LaCoC (P2_1/c, #14) by HSE06 hybrid DFT (remark: doubtful: it includes the strain energy of another functional's geometry) -> E_f 0.0 eV atom⁻¹
(100)-oriented SrCaHgP2 surface (Cmc2_1, #36), 8.5 Å thick layer by r²SCAN+D4 -> ionization potential (IP) 4.0 eV
Hf2Ni2AlSb (I-42d), (100) surface, 10.5 Å film by HISS+SOC -> ionization potential (IP) 4.1 eV
LuIrSn (P-62m, #189) by DFT (PBEsol) -> volume per atom 20 Å³/atom
La2ScAg (P4mm, #99) by PET-OMAD-S (machine-learned potential) -> volume per atom 27 Å³/atom
Mg3Sc3CuGe2 (P31m, #157), antimony dopant on a germanium site (Sb_Ge), 1 of 6 replaced by r²SCAN-L (remark: doubtful: it includes the strain energy of another functional's geometry) -> ΔE_sub 0.1 eV
(110)-oriented Ti4MoCo3 surface (P4/mmm, #123), 10.7 Å thick layer by r²SCAN+rVV10 -> electronic density of states near the Fermi level (within about 0.2 eV) 0.760 states/eV per atom
HgTl4S2 (P-1, #2) by HSE06 hybrid DFT -> calculated maximum gap around the Fermi energy 1.017 eV, calculated ε(lowest unoccupied) − ε(highest occupied) 1.017 eV